First-principles data

Si (Fd-3m), under a constant hydrostatic pressure of 4 GPa, in tension along [100], other stresses relaxed, stress and strain counted from the hydrostatic state / HSE06 on r2SCAN geometries (remark: on a coarse k-mesh that may miss the band edges) / band gap at the r2SCAN maximum stress 0.00 eV